First-principles data

Crystal & Symmetry & Case & Theory & Hole transport effective mass m*$_{σ}$ from HSE06 bands [m_e] \\
\hline
BeTe & P63mc & - & a thermal average over PBEsol's bands (fitted to HSE06's, with spin-orbit coupling) & 0.440 \\
chalcopyrite lithium gallium telluride & - & carriers: holes & a thermal average over PBEsol's bands (fitted to HSE06's, with spin-orbit coupling) & 0.520 \\
HLuSe & P6$_{3}$/mmc & carriers: holes & a thermal average over PBEsol's bands (fitted to HSE06's) & 0.246 \\
sodium telluride & Fm$\bar{3}$m & - & a thermal average over PBEsol's bands (fitted to HSE06's, with spin-orbit coupling) & 1.659 \\